Simulation summary

cubic diamond (carbon), Mn at a substitutional site, global-minimum configuration found for each charge state by DFT-HSE06 => transition level above valence band (0/-1) 3.09 eV, pressure coefficient of the transition level's height above the valence band (0/-1) 2 meV/GPa, pressure coefficient of the transition level's depth below the conduction band (0/-1) 4 meV/GPa